Relaxed structures from a DFT study of interstitial H near the interface of HfO2 on GaN(0001)

They can include metastable forms and reference structures, such as a clean host or a free molecule. Learned potentials proposed many of the starting structures, and made any amorphous part.

A periodic cell (Ga75H5Hf36N75O73, charge -1), relaxed in r2SCAN:
264
Lattice="11.4785 0 0 -0.4415 11.47 0 0.3635 -0.1144 23.3649" pbc="T T T"
N 6.721 0.425 0.078
N 8.924 2.611 0.072
N 5.767 3.394 0.086
N 4.894 6.392 0.121
N 10.264 7.883 0.086
N 1 10.27 0.108
N 0.581 1.618 0.151
N 2.567 3.999 0.159
N 10.967 4.738 0.171
N 1.855 7.053 0.163
N 7.011 8.64 0.205
N 4.172 9.356 0.209
N 3.656 0.995 0.325
N 8.012 5.645 0.264
N 9.334 10.94 0.315
Ga 4.366 4.584 0.737
Ga 0.564 8.445 0.701
Ga 8.83 9.084 0.712
Ga 8.482 0.853 0.784
Ga 10.71 2.926 0.798
Ga 7.536 3.797 0.782
Ga 1.256 5.293 0.814
Ga 9.834 6.127 0.832
Ga 5.846 10.082 0.839
Ga 2.8 10.605 0.751
Ga 5.387 1.635 0.852
Ga 2.249 2.222 0.903
Ga 6.632 6.866 0.948
Ga 3.565 7.622 0.901
Ga -0.329 11.404 0.967
N 8.468 0.761 2.748
N 4.443 4.579 2.733
N 0.514 8.395 2.708
N 8.886 9.135 2.717
N 5.375 1.539 2.788
N 2.269 2.255 2.834
N 10.675 3 2.779
N 7.572 3.817 2.754
N 1.353 5.324 2.776
N 9.773 6.107 2.785
N 3.581 7.623 2.828
N 5.827 9.973 2.795
N 2.734 10.669 2.75
N 6.663 6.856 2.851
N -0.372 11.42 2.867
Ga 6.709 0.272 3.423
Ga 3.609 0.976 3.411
Ga 8.901 2.535 3.408
Ga 5.792 3.332 3.395
Ga 2.692 4.061 3.41
Ga 11.08 4.8 3.413
Ga 8.017 5.588 3.435
Ga 4.887 6.336 3.443
Ga 1.796 7.108 3.411
Ga 10.228 7.898 3.39
Ga 7.136 8.666 3.412
Ga 4.058 9.418 3.411
Ga 0.982 10.14 3.422
Ga 9.312 10.911 3.405
Ga 0.501 1.749 3.463
N 5.8 3.298 5.348
N 6.7 0.227 5.364
N 3.602 0.976 5.36
N 0.498 1.748 5.402
N 8.897 2.517 5.369
N 2.702 4.054 5.367
N 11.089 4.807 5.375
N 8.007 5.583 5.383
N 4.906 6.344 5.386
N 1.811 7.098 5.372
N 10.218 7.877 5.36
N 7.133 8.638 5.369
N 4.045 9.387 5.368
N 0.952 10.142 5.378
N 9.326 10.913 5.358
Ga 8.463 0.724 6.009
Ga 5.372 1.5 5.974
Ga 2.277 2.259 5.993
Ga 10.658 3.031 6.035
Ga 7.569 3.792 5.999
Ga 4.47 4.56 6.003
Ga 1.373 5.318 6.027
Ga 9.778 6.095 6.016
Ga 6.673 6.861 6.018
Ga 3.572 7.611 6.025
Ga 0.497 8.362 6.039
Ga 8.893 9.138 6.029
Ga 5.807 9.908 6.005
Ga 2.72 10.658 6.002
Ga 11.094 11.42 5.999
N 5.386 1.473 7.908
N 2.284 2.249 7.935
N 7.574 3.778 7.946
N 4.481 4.551 7.941
N 2.713 10.644 7.943
N 11.094 11.422 7.948
N 8.467 0.698 7.956
N 10.669 3.026 7.997
N 1.374 5.301 7.988
N 9.768 6.085 7.972
N 6.664 6.857 7.975
N 3.559 7.59 7.988
N 0.489 8.343 7.999
N 8.89 9.136 7.986
N 5.797 9.888 7.951
Ga 3.622 0.968 8.536
Ga 5.793 3.255 8.549
Ga 6.693 0.194 8.586
Ga 0.53 1.725 8.592
Ga 8.891 2.482 8.576
Ga 2.725 4.031 8.585
Ga 7.994 5.575 8.581
Ga 4.896 6.327 8.622
Ga 7.122 8.643 8.643
Ga 4.039 9.374 8.606
Ga 0.938 10.148 8.576
Ga 9.351 10.908 8.648
Ga 11.086 4.828 8.658
Ga 1.804 7.064 8.687
Ga 10.191 7.858 8.663
N 3.659 0.948 10.45
N 6.709 0.17 10.526
N 0.565 1.719 10.549
N 8.889 2.453 10.524
N 5.798 3.228 10.473
N 2.793 3.997 10.511
N 7.957 5.564 10.523
N 0.932 10.146 10.506
N 11.054 4.839 10.637
N 4.875 6.323 10.588
N 10.172 7.854 10.623
N 7.114 8.655 10.593
N 4.03 9.362 10.553
N 9.374 10.909 10.613
N 1.771 7.015 10.679
Ga 7.548 3.749 11.023
Ga 2.384 2.223 11.111
Ga 10.682 3.004 11.088
Ga 6.659 6.871 11.147
Ga 2.708 10.666 11.076
Ga 8.446 0.657 11.181
Ga 5.403 1.457 11.16
Ga 4.528 4.505 11.198
Ga 3.544 7.602 11.224
Ga 0.467 8.392 11.151
Ga 11.582 -0.053 11.252
Ga 9.676 6.086 11.294
Ga 5.766 9.915 11.271
Ga 1.435 5.069 11.361
Ga 8.873 9.138 11.357
H 0.938 3.618 12.417
O 10.435 2.605 12.891
O 7.513 3.648 12.878
H 8.854 9.229 12.909
O 2.574 10.902 12.872
O 5.463 1.226 12.964
O 2.698 2.16 12.971
O 4.913 4.258 13.022
O 2.389 5.384 13.028
O 6.434 6.889 12.992
O 0.62 8.631 13.021
O 0.391 0.111 13.106
O 8.293 0.587 13.108
O 9.173 6.198 13.07
O 3.434 7.934 13.108
O 5.672 9.918 13.132
Hf 0.779 2.089 13.777
Hf 8.752 2.448 13.929
Hf 1.613 7.078 13.899
Hf 3.948 0.798 14.097
Hf 6.611 5.114 14.098
Hf 5.174 8.05 14.197
Hf 1.205 10.244 14.326
Hf 3.578 4.45 14.525
O 11.47 5.974 14.6
Hf 6.888 11.066 14.637
O 4.825 6.105 14.694
O 8.754 4.179 15.019
Hf 9.46 6.236 15.001
O 6.849 9.005 14.983
O 1.85 0.91 15.127
O 1.551 3.482 15.052
O 3.021 10.51 15.235
O 10.411 1.965 15.39
O 4.069 2.462 15.453
O 2.456 5.992 15.479
O 1.436 8.317 15.5
O 5.586 0.344 15.552
O 7.714 1.705 15.563
O 7.467 6.398 15.649
O 5.927 4.128 15.75
O 11.322 10.223 15.803
O 8.56 10.737 15.891
O 4.285 8.406 16.136
O 9.723 7.965 16.227
Hf 0.731 4.93 16.253
Hf 10.706 0.264 16.63
Hf 5.993 2.216 16.694
Hf 7.828 8.803 16.68
O 10.003 5.268 16.759
Hf 2.538 2.111 16.889
Hf 9.336 3.182 16.88
Hf 4.207 10.396 16.855
Hf 2.968 7.165 17.06
O 6.266 10.145 17.148
O 2.487 4.209 17.197
Hf 0.016 8.639 17.165
O 4.57 5.848 17.348
Hf 6.601 5.496 17.431
O 0.727 6.57 17.471
O 0.856 1.276 17.586
O 7.479 3.494 17.556
O 11.359 3.669 17.592
O 3.517 0.464 17.739
O 2.048 8.913 17.919
O 9.792 1.505 18.025
O 6.834 7.526 17.974
O 4.35 2.742 18.16
O 10.653 10.266 18.167
O 6.125 0.901 18.337
O 8.433 5.847 18.706
O 8.243 9.549 18.67
Hf 3.714 4.631 18.816
Hf 10.406 5.67 18.762
O 4.449 9.867 18.87
O 2.975 6.645 19.125
O 10.528 7.689 19.092
Hf 11.526 2.366 19.196
Hf 6.431 10.551 19.156
O 5.788 4.813 19.254
O 1.954 3.208 19.442
Hf 4.367 1.054 19.634
O 10.061 3.819 19.617
Hf 7.946 7.572 19.75
Hf 2.871 8.96 19.754
Hf 9.698 10.506 19.924
O 11.474 0.603 20.265
O 8.408 0.192 20.41
O 2.452 10.761 20.426
O 6.494 8.934 20.466
O 5.55 2.469 20.723
O 5.779 0.033 20.756
O 1.402 7.987 20.895
O 3.818 4.702 20.981
O 9.929 5.996 21.013
O 9.09 8.766 20.987
O 1.178 5.269 21.079
O 4.044 7.946 21.099
O 2.874 1.587 21.192
Hf 6.096 4.392 21.157
O 6.876 6.445 21.164
O 11.199 9.899 21.224
O 11.542 2.86 21.319
O 7.913 3.451 21.255
Hf 10.883 7.836 21.28
Hf 2.654 6.462 21.448
Hf 7.137 1.342 21.494
Hf 1.998 3.415 21.519
Hf 1.455 -0.008 21.599
Hf 9.936 4.018 21.649
Hf 5.795 8.029 22.062
H 8.251 5.778 22.641
H 3.985 0.995 22.674
H 9.792 10.824 22.667

A periodic cell (Ga75H5Hf36N75O73, net moment 1 μB), relaxed in r2SCAN:
264
Lattice="11.4785 0 0 -0.4415 11.47 0 0.3635 -0.1144 23.3649" pbc="T T T"
N 6.72 0.411 0.079
N 8.953 2.593 0.084
N 5.78 3.364 0.082
N 2.569 3.963 0.108
N 4.896 6.366 0.112
N 1.833 7.015 0.117
N 10.247 7.864 0.1
N 0.999 10.243 0.11
N 0.566 1.575 0.19
N 10.982 4.715 0.15
N 6.993 8.625 0.204
N 4.163 9.337 0.219
N 8.01 5.628 0.27
N 9.327 10.914 0.321
N 3.672 0.965 0.369
Ga 4.372 4.557 0.712
Ga 0.555 8.418 0.692
Ga 8.812 9.067 0.715
Ga 8.484 0.838 0.778
Ga 10.734 2.904 0.82
Ga 7.548 3.779 0.777
Ga 1.265 5.254 0.786
Ga 9.836 6.099 0.822
Ga 5.844 10.074 0.831
Ga 2.795 10.588 0.77
Ga 5.395 1.618 0.87
Ga 2.247 2.193 0.886
Ga 6.627 6.85 0.937
Ga 3.552 7.588 0.867
Ga -0.342 11.369 0.981
N 8.469 0.755 2.748
N 4.444 4.566 2.714
N 0.514 8.385 2.7
N 8.881 9.129 2.719
N 5.38 1.535 2.804
N 2.269 2.25 2.825
N 10.678 2.995 2.789
N 7.576 3.808 2.752
N 1.359 5.311 2.753
N 9.778 6.094 2.777
N 6.666 6.848 2.844
N 3.578 7.613 2.802
N 5.826 9.97 2.789
N 2.729 10.661 2.761
N -0.376 11.406 2.879
Ga 6.713 0.266 3.428
Ga 3.61 0.973 3.409
Ga 8.901 2.528 3.409
Ga 5.798 3.33 3.396
Ga 2.698 4.051 3.397
Ga 11.087 4.795 3.407
Ga 8.021 5.581 3.428
Ga 4.889 6.324 3.421
Ga 1.799 7.097 3.392
Ga 10.225 7.887 3.378
Ga 7.132 8.656 3.408
Ga 4.06 9.408 3.398
Ga 0.982 10.129 3.423
Ga 9.307 10.904 3.411
Ga 0.508 1.739 3.461
N 10.215 7.883 5.348
N 6.702 0.237 5.37
N 3.601 0.99 5.359
N 0.5 1.755 5.399
N 8.896 2.523 5.372
N 5.803 3.311 5.351
N 2.705 4.061 5.355
N 11.09 4.813 5.369
N 8.012 5.59 5.378
N 4.911 6.349 5.367
N 1.814 7.109 5.355
N 7.132 8.645 5.366
N 4.048 9.403 5.355
N 0.953 10.155 5.376
N 9.324 10.922 5.366
Ga 8.463 0.735 6.018
Ga 5.372 1.513 5.974
Ga 2.275 2.272 5.992
Ga 10.658 3.036 6.029
Ga 7.572 3.804 6.003
Ga 4.468 4.571 5.998
Ga 1.376 5.327 6.005
Ga 9.78 6.102 6.012
Ga 6.678 6.866 6.011
Ga 3.584 7.626 5.994
Ga 0.493 8.376 6.017
Ga 8.893 9.145 6.027
Ga 5.809 9.919 6.002
Ga 2.722 10.674 5.998
Ga 11.094 11.432 6.002
N 5.383 1.499 7.912
N 2.277 2.28 7.936
N 4.476 4.574 7.94
N 3.588 7.63 7.946
N 5.805 9.914 7.948
N 2.716 10.68 7.941
N 11.536 -0.021 7.95
N 8.467 0.72 7.968
N 10.666 3.037 7.991
N 7.58 3.8 7.954
N 1.375 5.334 7.961
N 9.776 6.102 7.969
N 6.678 6.873 7.97
N 0.484 8.381 7.97
N 8.896 9.152 7.984
Ga 3.616 1.005 8.545
Ga 5.797 3.282 8.548
Ga 6.691 0.219 8.59
Ga 0.53 1.747 8.602
Ga 8.891 2.503 8.588
Ga 2.713 4.064 8.587
Ga 11.093 4.836 8.635
Ga 8.01 5.597 8.602
Ga 4.907 6.355 8.604
Ga 1.829 7.118 8.598
Ga 7.128 8.661 8.641
Ga 4.045 9.41 8.596
Ga 0.94 10.176 8.575
Ga 10.201 7.873 8.662
Ga 9.356 10.925 8.651
N 6.696 0.213 10.531
N 3.636 1.022 10.464
N 5.794 3.274 10.47
N 2.719 4.081 10.522
N 7.992 5.595 10.547
N 1.831 7.146 10.542
N 4.035 9.432 10.544
N 0.932 10.192 10.502
N 0.56 1.755 10.569
N 8.882 2.478 10.553
N 11.072 4.824 10.607
N 4.887 6.363 10.564
N 10.185 7.879 10.617
N 7.117 8.686 10.589
N 9.377 10.935 10.613
Ga 2.358 2.291 11.136
Ga 10.666 3.017 11.074
Ga 7.541 3.792 11.055
Ga 6.675 6.897 11.15
Ga 2.698 10.725 11.086
Ga 8.438 0.672 11.176
Ga 5.389 1.507 11.167
Ga 4.495 4.55 11.165
Ga 1.386 5.362 11.25
Ga 3.572 7.667 11.187
Ga 0.48 8.426 11.15
Ga 11.585 -0.026 11.273
Ga 5.77 9.953 11.271
Ga 9.737 6.113 11.357
Ga 8.881 9.159 11.354
H 0.252 6.407 12.38
O 10.614 2.816 12.935
O 7.534 3.661 12.915
H 8.852 9.244 12.905
O 2.52 11.027 12.868
O 5.383 1.294 12.967
O 2.52 2.35 13.021
O 4.879 4.25 12.976
O 2.248 5.232 12.988
O 6.399 6.919 12.986
O 0.682 8.713 12.996
O 0.341 0.101 13.139
O 8.317 0.616 13.096
O 9.152 6.193 13.112
O 3.384 7.867 13.067
O 5.642 9.95 13.123
Hf 1.475 6.992 13.824
Hf 8.832 2.47 13.911
Hf 0.728 1.947 13.995
Hf 6.527 5.129 14.08
Hf 3.927 0.829 14.16
Hf 5.111 8.049 14.177
Hf 1.246 10.187 14.344
Hf 3.453 4.399 14.412
Hf 6.883 11.086 14.622
O 11.425 5.942 14.733
O 4.755 6.067 14.651
Hf 9.437 6.18 15.044
O 6.801 9.013 14.968
O 8.897 4.113 15.067
O 1.903 0.822 15.174
O 1.523 3.412 15.224
O 3.106 10.442 15.164
O 10.46 1.859 15.379
O 2.412 5.937 15.44
O 5.579 0.386 15.544
O 7.756 1.708 15.524
O 4.017 2.519 15.476
O 1.405 8.265 15.469
O 7.443 6.362 15.612
O 6.029 4.113 15.756
O 11.322 10.185 15.79
O 8.542 10.718 15.867
O 4.292 8.387 16.125
O 9.695 7.945 16.233
Hf 0.712 4.941 16.352
Hf 7.817 8.825 16.643
Hf 10.698 0.181 16.673
Hf 6.001 2.231 16.681
Hf 9.353 3.135 16.914
O 9.96 5.234 16.881
Hf 4.204 10.401 16.856
Hf 2.52 2.204 17.025
Hf 2.979 7.148 16.991
Hf 0.003 8.6 17.141
O 6.244 10.161 17.137
O 4.652 5.863 17.312
O 2.439 4.343 17.377
Hf 6.68 5.467 17.421
O 0.683 6.591 17.55
O 0.84 1.199 17.552
O 7.52 3.451 17.589
O 11.39 3.596 17.622
O 3.546 0.511 17.706
O 6.894 7.507 17.927
O 2.054 8.909 17.854
O 9.796 1.432 18.054
O 4.435 2.834 18.105
O 10.649 10.201 18.192
O 6.104 0.911 18.337
O 8.21 9.577 18.66
Hf 3.833 4.739 18.798
O 8.413 5.785 18.83
O 4.431 9.827 18.848
Hf 10.395 5.619 18.867
O 3.073 6.733 19.076
Hf 11.534 2.254 19.191
O 10.345 7.646 19.156
Hf 6.386 10.568 19.156
O 2.154 2.69 19.329
O 5.87 4.858 19.254
Hf 4.321 1.163 19.604
O 10.071 3.711 19.644
Hf 7.951 7.595 19.7
Hf 2.852 8.938 19.704
Hf 9.649 10.479 19.945
O 11.397 0.569 20.324
O 2.336 10.728 20.341
O 8.359 0.174 20.425
O 6.452 8.926 20.436
O 5.705 0.063 20.736
O 5.544 2.515 20.689
O 1.357 5.109 20.694
O 1.33 7.895 20.822
O 3.901 4.712 20.958
O 9.029 8.773 21.033
O 10.069 5.887 21.095
O 3.993 7.939 21.137
Hf 6.16 4.415 21.154
O 6.907 6.464 21.176
O 11.174 9.866 21.242
O 11.688 2.852 21.301
O 7.932 3.415 21.275
Hf 10.824 7.838 21.299
O 2.961 1.48 21.354
Hf 2.154 3.343 21.416
Hf 2.621 6.443 21.385
Hf 7.084 1.334 21.486
Hf 1.442 -0.052 21.61
Hf 9.991 3.917 21.668
Hf 5.795 8.013 22.034
H 8.277 5.747 22.642
H 3.987 0.95 22.713
H 9.793 10.798 22.674

A periodic cell (Ga75H5Hf36N75O73, net moment 1 μB), relaxed in r2SCAN:
264
Lattice="11.4785 0 0 -0.4415 11.47 0 0.3635 -0.1144 23.3649" pbc="T T T"
N 6.715 0.414 0.073
N 8.947 2.591 0.057
N 5.775 3.36 0.061
N 2.562 3.964 0.1
N 10.977 4.715 0.131
N 4.894 6.363 0.088
N 1.829 7.014 0.12
N 10.249 7.867 0.087
N 0.996 10.243 0.096
N 0.569 1.572 0.16
N 8.013 5.624 0.25
N 6.998 8.626 0.191
N 4.164 9.334 0.197
N 9.325 10.916 0.316
N 3.669 0.963 0.359
Ga 4.368 4.553 0.715
Ga 0.555 8.422 0.7
Ga 8.812 9.07 0.721
Ga 8.48 0.835 0.776
Ga 10.734 2.897 0.808
Ga 7.543 3.777 0.774
Ga 1.259 5.252 0.794
Ga 9.836 6.101 0.818
Ga 5.839 10.071 0.836
Ga 2.798 10.581 0.763
Ga 5.391 1.612 0.874
Ga 2.245 2.185 0.886
Ga 6.633 6.848 0.932
Ga 3.553 7.59 0.876
Ga -0.341 11.372 0.98
N 8.467 0.752 2.74
N 7.575 3.804 2.74
N 4.444 4.561 2.706
N 0.514 8.382 2.696
N 8.881 9.125 2.715
N 5.379 1.53 2.8
N 2.268 2.244 2.818
N 10.678 2.989 2.773
N 1.357 5.306 2.751
N 9.777 6.091 2.768
N 6.664 6.844 2.834
N 3.579 7.608 2.801
N 5.825 9.965 2.787
N 2.729 10.654 2.75
N -0.375 11.403 2.873
Ga 6.713 0.261 3.426
Ga 3.609 0.966 3.405
Ga 8.901 2.523 3.402
Ga 5.797 3.324 3.392
Ga 2.697 4.045 3.396
Ga 11.084 4.789 3.404
Ga 8.02 5.577 3.421
Ga 4.888 6.321 3.421
Ga 1.798 7.094 3.391
Ga 10.224 7.885 3.376
Ga 7.129 8.654 3.405
Ga 4.057 9.405 3.4
Ga 0.983 10.128 3.421
Ga 9.308 10.902 3.406
Ga 0.505 1.735 3.457
N 5.806 3.298 5.346
N 10.218 7.875 5.348
N 6.704 0.227 5.369
N 3.605 0.977 5.356
N 0.502 1.745 5.396
N 8.9 2.513 5.365
N 2.71 4.049 5.355
N 11.094 4.803 5.368
N 8.013 5.58 5.373
N 4.911 6.341 5.368
N 1.817 7.101 5.354
N 7.131 8.637 5.362
N 4.048 9.393 5.358
N 0.956 10.148 5.375
N 9.326 10.916 5.362
Ga 8.464 0.726 6.013
Ga 5.374 1.5 5.969
Ga 2.278 2.256 5.981
Ga 10.66 3.024 6.021
Ga 7.576 3.791 5.989
Ga 4.477 4.56 5.989
Ga 1.383 5.32 5.995
Ga 9.781 6.094 5.999
Ga 6.678 6.86 6
Ga 3.584 7.616 5.996
Ga 0.498 8.37 6.007
Ga 8.891 9.14 6.013
Ga 5.809 9.909 5.999
Ga 2.724 10.663 5.995
Ga 11.095 11.423 5.996
N 5.385 1.483 7.915
N 2.28 2.257 7.932
N 7.586 3.784 7.946
N 4.492 4.56 7.939
N 2.718 10.668 7.948
N 11.534 -0.031 7.957
N 8.467 0.711 7.973
N 10.671 3.024 7.997
N 1.39 5.323 7.965
N 9.777 6.091 7.973
N 6.673 6.866 7.967
N 3.582 7.616 7.964
N 0.492 8.374 7.971
N 8.888 9.148 7.977
N 5.803 9.902 7.954
Ga 3.621 0.99 8.541
Ga 5.809 3.261 8.536
Ga 2.731 4.036 8.544
Ga 6.691 0.206 8.588
Ga 0.534 1.736 8.595
Ga 8.893 2.492 8.581
Ga 11.107 4.821 8.598
Ga 7.994 5.581 8.562
Ga 4.905 6.345 8.597
Ga 1.822 7.11 8.601
Ga 10.201 7.881 8.614
Ga 7.124 8.651 8.632
Ga 4.044 9.4 8.595
Ga 0.943 10.172 8.564
Ga 9.351 10.915 8.642
N 6.699 0.191 10.542
N 3.645 1.001 10.473
N 5.821 3.243 10.47
N 2.766 4.027 10.489
N 7.976 5.578 10.529
N 0.935 10.186 10.507
N 0.566 1.746 10.587
N 8.894 2.467 10.566
N 11.119 4.828 10.614
N 4.882 6.345 10.58
N 1.801 7.109 10.598
N 10.191 7.883 10.591
N 7.113 8.666 10.595
N 4.029 9.41 10.559
N 9.372 10.913 10.624
Ga 2.371 2.26 11.133
Ga 10.675 3.008 11.065
Ga 7.553 3.769 11.06
Ga 4.528 4.513 11.12
Ga 1.47 5.272 11.129
Ga 9.733 6.106 11.118
Ga 6.664 6.884 11.149
Ga 0.475 8.439 11.125
Ga 2.705 10.711 11.088
Ga 8.438 0.657 11.175
Ga 5.398 1.481 11.171
Ga 3.567 7.652 11.193
Ga 11.577 -0.039 11.259
Ga 8.871 9.144 11.342
Ga 5.767 9.931 11.27
O 10.586 2.884 12.946
O 7.518 3.662 12.942
H 8.877 9.113 12.904
O 2.487 11.031 12.874
O 5.376 1.259 12.982
O 2.509 2.394 13.041
O 4.795 4.191 12.956
O 2.038 5.253 12.956
O 9.464 5.882 13.022
O 6.508 6.868 13.017
O 0.616 8.633 13.008
O 0.308 0.083 13.14
O 8.312 0.592 13.115
H 9.987 5.066 13.126
O 3.396 7.866 13.091
O 5.647 9.908 13.14
Hf 8.807 2.445 13.93
Hf 1.544 7.054 13.886
Hf 0.68 1.93 13.981
Hf 6.404 5.058 14.095
Hf 3.908 0.831 14.171
Hf 5.161 8.022 14.185
Hf 3.311 4.323 14.327
Hf 1.221 10.199 14.349
O 4.694 6.03 14.591
Hf 6.861 11.078 14.633
O 11.415 6.021 14.716
O 6.823 9.001 14.993
O 9.008 4.093 15.08
O 1.851 0.812 15.165
O 1.458 3.414 15.204
Hf 9.423 6.21 15.181
O 3.068 10.465 15.184
O 10.456 1.818 15.359
O 2.412 5.902 15.427
O 7.745 1.717 15.544
O 3.963 2.537 15.463
O 1.472 8.275 15.483
O 5.558 0.395 15.557
O 7.433 6.295 15.559
O 6.031 4.092 15.805
O 11.321 10.14 15.818
O 8.542 10.741 15.871
O 4.306 8.387 16.1
Hf 0.696 4.953 16.342
O 9.677 7.953 16.261
Hf 10.722 0.178 16.674
Hf 5.99 2.221 16.723
Hf 7.823 8.896 16.692
Hf 9.346 3.117 16.934
O 9.955 5.305 16.89
Hf 4.184 10.398 16.865
Hf 2.986 7.141 16.986
Hf 2.516 2.214 17.054
O 6.23 10.189 17.144
Hf 0.018 8.6 17.227
O 4.644 5.856 17.294
O 2.406 4.345 17.377
Hf 6.662 5.457 17.449
O 0.729 6.603 17.517
O 0.831 1.217 17.554
O 7.529 3.454 17.616
O 11.342 3.623 17.618
O 3.548 0.524 17.713
O 6.907 7.505 17.898
O 2.06 8.927 17.859
O 9.788 1.422 18.043
O 4.42 2.846 18.106
O 10.64 10.214 18.213
O 6.112 0.934 18.36
O 8.194 9.604 18.68
Hf 3.808 4.75 18.808
O 8.42 5.804 18.841
O 4.427 9.839 18.85
Hf 10.397 5.621 18.912
O 3.076 6.745 19.046
O 10.443 7.662 19.113
Hf 11.525 2.269 19.208
Hf 6.372 10.59 19.186
O 2.128 2.702 19.316
O 5.848 4.875 19.26
Hf 4.308 1.169 19.641
O 10.046 3.707 19.651
Hf 7.907 7.598 19.723
Hf 2.856 8.941 19.722
Hf 9.638 10.504 19.966
O 11.394 0.585 20.329
O 8.348 0.188 20.444
O 6.43 8.926 20.438
O 2.351 10.737 20.359
O 5.528 2.527 20.693
O 1.367 5.122 20.671
O 5.696 0.076 20.751
O 1.344 7.904 20.83
O 3.889 4.715 20.958
O 9.037 8.756 20.998
O 10.077 5.905 21.067
O 3.992 7.919 21.117
Hf 6.139 4.431 21.187
O 6.898 6.468 21.172
O 11.165 9.88 21.241
O 2.952 1.504 21.337
O 11.671 2.875 21.291
O 7.912 3.437 21.269
Hf 10.839 7.851 21.307
Hf 2.135 3.357 21.441
Hf 2.622 6.447 21.418
Hf 7.078 1.365 21.512
Hf 1.443 -0.046 21.632
Hf 9.975 3.919 21.691
Hf 5.773 8.028 22.068
H 8.271 5.754 22.625
H 3.997 0.949 22.706
H 9.791 10.805 22.669
